Simulation summary

transition-state theory on rev-vdW-DF2//r2SCAN+rVV10 gives (1,3-cyclohexadiene)(p-cymene)ruthenium adsorbed on non-crystalline HfO2 with 6.7 surface OH groups per square nanometer (1.19 nm² cell) (remark: not checked against measurements; one patch of a glass that a learned potential made) an Arrhenius activation energy for molecular desorption (250 °C) of 1.06 eV, a base-10 logarithm of the rate constant for desorption of the intact molecule in s⁻¹ at 150 °C of 6.0, a base-10 logarithm of the rate constant for desorption of the intact molecule in s⁻¹ at 250 °C of 8.4, a base-10 logarithm of the rate constant for desorption of the intact molecule in s⁻¹ at 350 °C of 10.0 and a base-10 logarithm of the rate constant for desorption of the intact molecule in s⁻¹ at 450 °C of 11.2.
transition-state theory on HSE06-D3(BJ)//r2SCAN+rVV10 gives H2 adsorbed on a full inhibitor layer of octylphosphonic acid (bound by OctPO3H2 + OH* → PC8H18O3* + H2O; 0.7 per nm²) on SiOCH, modeled as methylated amorphous SiO2 with 2.8 Si-CH3 and 1.4 OH per nm² (1.45 nm² cell) (remark: r2SCAN+rVV10 missed its lab check on layers' densities and losses; one patch of a glass that a learned potential made; the slab may have a lower form) an Arrhenius activation energy for molecular desorption (250 °C) of 0.07 eV, a base-10 logarithm of the rate constant for desorption of the intact molecule in s⁻¹ at 150 °C of 12.0, a base-10 logarithm of the rate constant for desorption of the intact molecule in s⁻¹ at 250 °C of 12.2, a base-10 logarithm of the rate constant for desorption of the intact molecule in s⁻¹ at 350 °C of 12.3 and a base-10 logarithm of the rate constant for desorption of the intact molecule in s⁻¹ at 450 °C of 12.4.
transition-state theory on HSE06-D3(BJ)//r2SCAN+rVV10 predicts that Mo(CO)6 adsorbed on a full inhibitor layer of benzotriazole (bound by benzotriazole + NH2* → C6H4N3* + NH3; 3.4 per nm²) on amorphous Si3N4 with 4.3 NH2 and 4.3 NH per nm² (1.16 nm² cell) (remark: not checked against measurements; one patch of a glass that a learned potential made; the slab has a lower form; with estimated vibrations) has an Arrhenius activation energy for molecular desorption (250 °C) of 0.58 eV, a base-10 logarithm of the rate constant for desorption of the intact molecule in s⁻¹ at 150 °C of 9.4, a base-10 logarithm of the rate constant for desorption of the intact molecule in s⁻¹ at 250 °C of 10.8 and a base-10 logarithm of the rate constant for desorption of the intact molecule in s⁻¹ at 350 °C of 11.7.
transition-state theory on HSE06-D3(BJ)//r2SCAN+rVV10 predicts that tricarbonyl(trimethylenemethane)ruthenium adsorbed on a full inhibitor layer of bis(dimethylamino)dimethylsilane (bound by SiMe2(NMe2)2 + H* → SiC4H12N* + C2H7N; 1.8 per nm²), less one molecule per cell, on non-crystalline Al2O3 with 7.2 surface OH groups per square nanometer (1.11 nm² cell) (remark: not checked against measurements; one patch of a glass that a learned potential made; the slab has a lower form; with estimated vibrations) has an Arrhenius activation energy for molecular desorption (250 °C) of 0.73 eV, a base-10 logarithm of the rate constant for desorption of the intact molecule in s⁻¹ at 150 °C of 8.8, a base-10 logarithm of the rate constant for desorption of the intact molecule in s⁻¹ at 250 °C of 10.5 and a base-10 logarithm of the rate constant for desorption of the intact molecule in s⁻¹ at 350 °C of 11.6.
transition-state theory on r2SCAN+rVV10 predicts that bis(ethylcyclopentadienyl)ruthenium adsorbed on a full inhibitor layer of methoxytrimethylsilane (bound by SiMe3(OMe) → SiC4H11O* + ½ H2; 2.5 per nm²), less one molecule per cell, on Ru(0001) (clean surface) (1.57 nm² cell) (remark: not checked against measurements; with estimated vibrations) has an Arrhenius activation energy for molecular desorption (250 °C) of 0.99 eV, a base-10 logarithm of the Arrhenius A factor for non-dissociative desorption in s⁻¹ at 250 °C of 18.2, a base-10 logarithm of the rate constant for desorption of the intact molecule in s⁻¹ at 150 °C of 6.4, a base-10 logarithm of the rate constant for desorption of the intact molecule in s⁻¹ at 250 °C of 8.7 and a base-10 logarithm of the rate constant for desorption of the intact molecule in s⁻¹ at 350 °C of 10.2.
transition-state theory on rev-vdW-DF2//r2SCAN+rVV10 gives HfCl4 adsorbed on a full inhibitor layer of dichlorodimethylsilane (bound by SiMe2Cl2 → SiC2H6* + 2 Cl*; 2.0 per nm²) on bare W(110) (1.48 nm² cell) (remark: not checked against measurements; the inhibitors move aside, over an unknown barrier; with estimated vibrations) an Arrhenius activation energy for molecular desorption (250 °C) of 0.88 eV, a base-10 logarithm of the rate constant for desorption of the intact molecule in s⁻¹ at 150 °C of 7.8, a base-10 logarithm of the rate constant for desorption of the intact molecule in s⁻¹ at 250 °C of 9.9 and a base-10 logarithm of the rate constant for desorption of the intact molecule in s⁻¹ at 350 °C of 11.2.
transition-state theory on r2SCAN+rVV10 predicts that (dimethylamino)dimethyl(3,3,3-trifluoropropyl)silane adsorbed on Mo(110) (clean surface) (1.12 nm² cell) has an Arrhenius activation energy for molecular desorption (250 °C) of 1.45 eV, a base-10 logarithm of the Arrhenius A factor for non-dissociative desorption in s⁻¹ at 250 °C of 19.9, a base-10 logarithm of the rate constant for desorption of the intact molecule in s⁻¹ at 150 °C of 2.5, a base-10 logarithm of the rate constant for desorption of the intact molecule in s⁻¹ at 250 °C of 5.9, a base-10 logarithm of the rate constant for desorption of the intact molecule in s⁻¹ at 350 °C of 8.1 and a base-10 logarithm of the rate constant for desorption of the intact molecule in s⁻¹ at 450 °C of 9.7.
transition-state theory on HSE06-D3(BJ)//r2SCAN+rVV10 predicts that Mo(C6H6)2 adsorbed on AlN(0001) with 0.75 ML NH2 + 0.25 ML NH3 on the surface Al atoms (1.00 nm² cell) (remark: not checked against measurements; a structure isn't fully relaxed; the polar slab has an unscreened field) has an Arrhenius activation energy for molecular desorption (250 °C) of 0.49 eV, a base-10 logarithm of the rate constant for desorption of the intact molecule in s⁻¹ at 150 °C of 10.3, a base-10 logarithm of the rate constant for desorption of the intact molecule in s⁻¹ at 250 °C of 11.4, a base-10 logarithm of the rate constant for desorption of the intact molecule in s⁻¹ at 350 °C of 12.2 and a base-10 logarithm of the rate constant for desorption of the intact molecule in s⁻¹ at 450 °C of 12.7.
transition-state theory on r2SCAN+rVV10 gives bis(ethylcyclopentadienyl)ruthenium adsorbed on a full inhibitor layer of butanal (bound by butanal → C4H7O* + ½ H2; 5.6 per nm²) on clean TiN(100) (1.78 nm² cell) (remark: not checked against measurements; with estimated vibrations) an Arrhenius activation energy for molecular desorption (250 °C) of 0.72 eV, a base-10 logarithm of the Arrhenius A factor for non-dissociative desorption in s⁻¹ at 250 °C of 18.2, a base-10 logarithm of the rate constant for desorption of the intact molecule in s⁻¹ at 150 °C of 9.6, a base-10 logarithm of the rate constant for desorption of the intact molecule in s⁻¹ at 250 °C of 11.3 and a base-10 logarithm of the rate constant for desorption of the intact molecule in s⁻¹ at 350 °C of 12.4.